Calculated properties

Within HSE06+D3(BJ), zirconium ditelluride (ZrTe2) (#166) (+1% biaxial strain in the (0001) plane) (remark: without LO-TO splitting) is found to have a top zone-centre optical mode of 231 cm-1. Sc2Se3 (C2/m) was studied in r²SCAN+D3(BJ) (remark: without LO-TO splitting), where its top zone-centre optical mode equals 306 cm-1. L12 PtCu3 (+1.2% biaxial strain in the (001) plane) was studied in MEAM (force field) (remark: without LO-TO splitting), where its top zone-centre optical mode equals 201 cm-1. calcium indate (CaIn2O4) (#11) was studied in r²SCAN (remark: without LO-TO splitting), where its top zone-centre optical mode equals 582 cm-1. Within SevenNet-l3i5 (machine-learned potential), ZnRuGa intermetallic (#47) (on the lattice of MgRuGa) (remark: without LO-TO splitting) is found to have a top zone-centre optical mode of 268 cm-1. SrBiAsO6 (#149) (-2.4% biaxial strain in the (0001) plane) was studied in GGA-PBEsol (remark: without LO-TO splitting), where its top zone-centre optical mode equals 654 cm-1. Pb2SSe (I41/amd) (at 3 GPa) was studied in GGA-PBEsol (remark: without LO-TO splitting), where its top zone-centre optical mode equals 194 cm-1. Cd2GeSiN4 (#82) was studied in GGA-PBEsol (remark: without LO-TO splitting), where its top zone-centre optical mode equals 832 cm-1.